Sb10Se3 in R-3m, No. 166 | r²SCAN+rVV10 | calculated density: 6.31 g/cm3 | E_compound − E_competing phases: 18 meV/atom | E_coh per atom: 2.87 eV atom⁻¹ | DOS at EF: 0.08 per eV per atom
AlBaKH6 in F-43m, No. 216 | r2SCAN meta-GGA | calculated density: 2.83 g/cm3 | E_coh per atom: 2.74 eV atom⁻¹